Formula; System; Theory; Remark; Thermochemical threshold at 0 K [eV]
gas-phase dissociative ionization e⁻ + GaMe2(SiCl3) → GaMe2 + SiCl3⁺ + 2 e⁻; -; ωB97M-V//ωB97X-D3(BJ); not checked against measurements; 10.89
gas-phase ion-pair formation e⁻ + SeCl(NHMe) → SeCl⁻ + NHMe⁺ (rearranged) + e⁻; -; r²SCAN-D4//ωB97X-D3(BJ); not checked against measurements; 6.22
the gas-phase dissociative ionization e⁻ + SnF3Cl → SnF2Cl + F⁺ + 2 e⁻; -; r²SCAN-D4//ωB97X-D3(BJ); not checked against measurements; 22.02
electron-induced loss of a singly charged bromine cation from gas-phase WClBr leaving neutral WCl and 2 free electrons; -; ωB97M-V//ωB97X-D3(BJ); "not checked against measurements; a ground state's spin is unsure"; 15.56
electron-induced loss of a singly charged chlorine cation from gas-phase GaCl3(NH3) leaving neutral GaCl2(NH3) and 2 free electrons; -; CCSD(T)//ωB97X-D3(BJ); not checked against measurements; 17.43
gas-phase ion-pair formation e⁻ + TaMeCl3 → TaCl3⁺ + CH3⁻ + e⁻; -; ωB97M-V//ωB97X-D3(BJ); not checked against measurements; 10.43
the gas-phase dissociative ionization e⁻ + SnMe3(OH) → SnMe3⁺ + OH + 2 e⁻; -; CCSD(T)//ωB97X-D3(BJ); not checked against measurements; 10.52
gas-phase dissociative ionization e⁻ + IrMeCl2 → IrMeCl + Cl⁺ + 2 e⁻; -; r²SCAN-D4//ωB97X-D3(BJ); "not checked against measurements; a ground state's spin is unsure"; 16.94
electron-attachment-induced SH loss from gas-phase GeH3(SH) giving GeH3⁻; -; PBE0-D3(BJ)//ωB97X-D3(BJ); not checked against measurements; 1.70
gas-phase dissociative ionization e⁻ + CF3OH → CF3O⁺ (much stretched) + H + 2 e⁻; parent molecule: trifluoromethanol; B2GP-PLYP-D3(BJ)//ωB97X-D3(BJ); "this method's mean absolute error is over its lab check's limit; DFT may falsely share the charge between the ion's pieces"; 17.71
electron-attachment-induced OH loss from gas-phase GaF2(OH) giving GaF2⁻; -; ωB97M-V//ωB97X-D3(BJ); not checked against measurements; 1.24
gas-phase dissociative electron attachment e⁻ + GeMe3(OiPr) → GeMe3⁻ + OiPr; -; r²SCAN-D4//ωB97X-D3(BJ); not checked against measurements; 2.69
gas-phase ion-pair formation e⁻ + Hf(NMe2)(OH) → Hf(NMe2)⁺ + OH⁻ + e⁻; -; r²SCAN-D4//ωB97X-D3(BJ); not checked against measurements; 9.68
reaction Mo(NH2)(g) + e⁻ → Mo⁻(g) + NH2(g); -; ωB97M-V//ωB97X-D3(BJ); "not checked against measurements; a structure keeps a stray imaginary mode"; 2.14
RuCl3 + H⁻ channel of DEA to gaseous RuHCl3; -; PBE0-D3(BJ)//ωB97X-D3(BJ); "not checked against measurements; a ground state's spin is unsure"; 1.63
polar dissociation of an isolated TaCl4(OSiH3) molecule to TaCl3(OSiH3)⁺ and Cl⁻ by electron impact; -; B2GP-PLYP-D3(BJ)//ωB97X-D3(BJ); not checked against measurements; 6.83